First-principles data

r²SCAN run on tetragonal Nb₄Pb₃ in I4/mmm, No. 139 finished: volume = 21.2 Å³/atom
PBEsol run on AgScSe2 in Ama2 finished: hole mass (harmonic mean over directions) = 0.607 m_e
PBEsol run on chalcopyrite CdP₂Sn in I-42d, No. 122, +2% biaxial strain in the (100) plane, other dimensions held (remark: doubtful: the gap is so narrow that the bands may be inverted) finished: hole mass (harmonic mean over directions) = 0.058 m_e
MACE-MPA-0 (machine-learned potential) run on cubic CO in Fm-3m, No. 225 (remark: doubtful: it includes the strain energy of another functional's geometry) finished: energy relative to the P213 structure = 2701 meV/atom
HSE06 run on hexagonal BaNiS₃ in P6₃/mmc, No. 194 (remark: doubtful) finished: theoretical smallest direct gap = 0.626 eV
TASK run on CaHfSiO5 in C2/c finished: theoretical smallest direct gap = 6.728 eV
PBEsol run on tetragonal As₄Cd₂GeSn in I-42m, No. 121, +1.5% shear strain between [110] and [001] finished: density of states within about 0.2 eV of the Fermi level = 0.111 states/eV per atom, energy relative to the unstrained cell = 0.598 meV/atom, shear stress = 0.478 GPa
r²SCAN run on monoclinic Ag₂CuO₄Ru in P2/m, No. 10, on the lattice of FeAg2CuO4 finished: magnetic moment = 0.24 μB/atom
r²SCAN run on orthorhombic SiTi in Cmmm, No. 65, +0.5% uniaxial strain along [001] finished: lowest optical phonon at the zone centre (negative if imaginary) = 147.0 cm⁻¹
HSE06+BSE run on tetragonal AlH₅Na₂ in P4/mmm, No. 123, +1.2% biaxial strain in the (110) plane finished: binding energy of the lowest direct exciton = 0.721 eV
rev-vdW-DF2 run on tetragonal Cl₂O in I4₁/amd, No. 141, at 0.5 GPa (remark: doubtful) finished: hole mass (harmonic mean over directions) = 1.754 m_e
HSE06 run on cubic Laves phase Co₂Zr finished: density of states within about 0.2 eV of the Fermi level = 0.834 states/eV per atom
SevenNet-0 (machine-learned potential) run on CdGa3 in Cmmm, -2% uniaxial strain along [010] finished: volume = 20.4 Å³/atom
r²SCAN run on triclinic Co₄Ni₂Pd₅Pt in P1, No. 1, P1 order with 40% unlike pairs finished: lattice constant a = 5.341 Å, lattice constant b = 5.359 Å, lattice constant c = 6.891 Å, density = 11.34 g/cm³, mean distance to the nearest neighbour = 2.515 Å
PBEsol+D3(BJ) run on triclinic C₆H₄ClN₃ in P-1, No. 2, at 1 GPa finished: theoretical band gap = 2.72 eV
r2SCAN+D3(BJ) run on monoclinic C₁₂H₈AgN₅S₃ in C2, No. 5 finished: volume = 12.6 Å³/atom
vdW-DF-cx run on tetragonal CrLi₂O₄Rb in I-42m, No. 121, spins alternating (101) planes finished: magnetic moment = 0.00 μB/atom
r²SCAN run on AuVF6 in R-3, +1% uniaxial strain along [0001] finished: energy relative to the unstrained cell = -0.006 meV/atom, uniaxial stress, positive in tension = 0.161 GPa
r²SCAN run on tetragonal BaCd₆Zn in P4/mmm, No. 123, -1% biaxial strain in the (110) plane finished: density of states within about 0.2 eV of the Fermi level = 0.458 states/eV per atom, energy relative to the unstrained cell = 0.830 meV/atom, mean in-plane stress, positive in tension = -0.595 GPa
r²SCAN run on monoclinic Cd₃SSn₂Te₄ in C2/m, No. 12 finished: theoretical band gap = 0.00 eV
LDA run on monoclinic CoSi₂TaZr in C2/m, No. 12 finished: density of states within about 0.2 eV of the Fermi level = 0.481 states/eV per atom
LDA run on Al5GaP5As in Pmm2, +2.25% shear strain between [001] and [010] finished: electron effective mass = 0.32 m_e
r2SCAN+SOC run on monoclinic Ag₇Cu₃ in C2/m, No. 12 finished: density of states within about 0.2 eV of the Fermi level = 0.260 states/eV per atom
r²SCAN run on PdNb2Te6 in C2/m, -4.5% uniaxial strain along [010] finished: theoretical band gap = 0.00 eV